CoNiCu intermetallic (#107) / MACE-MPA-0 (machine-learned potential) / Debye temperature derived from elastic moduli 440.6 K
K₂PdO₂ (potassium palladium oxide) (#71) / PBEsol / Debye temperature derived from elastic moduli 279.6 K
Sc5Sn4 (C2/m) / r²SCAN / Debye temperature derived from elastic moduli 314.0 K
Al₃BAs₄ (#8) / SevenNet-l3i5+D3(BJ) (machine-learned potential) / Debye temperature derived from elastic moduli 352.5 K
Pt₄ZrHfTi₂La₂ (#21), lattice fixed to that of La₂Sc₂HfZrPt₄ / PBEsol / Debye temperature derived from elastic moduli 220.0 K
RbK₂Cu₃P₂ (rubidium potassium copper phosphide) (#166) / r²SCAN / Debye temperature derived from elastic moduli 234.2 K
BiTaO₄ (bismuth tantalum oxide) (#13), lattice fixed to that of InTaO₄ / r²SCAN / Debye temperature derived from elastic moduli 259.6 K / hole effective mass (harmonic mean over directions) 1.038 m_0
Ga₂InBSb₄ (#160) / r²SCAN / Debye temperature derived from elastic moduli 259.2 K